First-principles data

1. reconstructed hydroxylated tetragonal SrTiO₃(001), SrO-terminated, with OH bridging two Sr and lattice OH, after replacing 1.7 OH per nm² by Br, 1.21 nm² surface cell: r2SCAN+rVV10 (remark: from a provisional projection) baseline mean ICOHP per surviving Sr–O back bond, prior to modification, surface Sr that goes on to bond 1 added Br -0.72 eV, mean ICOHP of the intact Sr–O back bonds after modification, for surface Sr bonded to 1 added Br -0.73 eV
2. initially bare hexagonal La2O3(0001), after replacing 1.7 O per nm² by 2 F each, 1.20 nm² cell: r2SCAN+rVV10 (remark: from a provisional projection) baseline mean ICOHP per surviving La–O back bond, prior to modification, surface La that goes on to bond 1 added F -3.28 eV, mean ICOHP of the intact La–O back bonds after modification, for surface La bonded to 1 added F -3.42 eV